At the r2SCAN level, MoNi3Pt12 in #123 shows a calculated E_gap of 0.00 eV.

At the r2SCAN+rVV10 level, Cs3Rb(SeO3)2 in #164 shows an average QTAIM atomic volume of Cs of 36.2 Å³, an average QTAIM atomic volume of Rb of 23.4 Å³, an average QTAIM atomic volume of Se of 21.1 Å³ and an average QTAIM atomic volume of O of 17.4 Å³.